Q: What does r2SCAN+rVV10 give for LuAgCd3Te5 in P3m1, trigonal?
A: The net magnetic moment μ is 0.00 Bohr magnetons per atom.

Task: estimate the r²SCAN result for Zr3TiO8 in P1.
Answer: average volume per atom 11.4 A^3/atom

Task: estimate the r²SCAN result for Li2LaIn in F-43m, cubic.
Answer: net magnetic moment μ 0.00 Bohr magnetons per atom

Task: estimate the r²SCAN result for Ca3In in Fm-3m (remark: the magnetic order is undecided).
Answer: net magnetic moment μ 0.00 Bohr magnetons per atom

Q: What does PBEsol give for ThBe2Ge2 in I4/mmm?
A: The frequency of the softest optical mode at the Brillouin-zone center is 55 cm⁻¹ and the highest Γ-point phonon frequency without LO–TO splitting is 415 cm⁻¹.

Task: estimate the r²SCAN result for yttrium chloride in P63/m, hexagonal.
Answer: volumetric mass density 3.34 g/cm³ and atomization energy per atom 4.61 eV atom⁻¹
Experimentally, YCl3 (C2/m) has a cohesive energy of 4.64 eV per atom (heats of formation). Experimentally, YCl3 (monoclinic, C2/m) has a density of 2.61 g/cm³ (298 K, X-ray density).

Task: estimate the an optimally tuned hybrid (PBE-based) result for indium monosulfide in Pnma, orthorhombic.
Answer: tuned amount of Fock exchange in the short range 25.3 % and spread Ω of the Wannier function used in the optimal tuning 2.50 Å²

Q: What does PBEsol give for Th2IrN2 in I4/mmm, tetragonal?
A: The ρ(300 K) is 12.9 uOhm cm.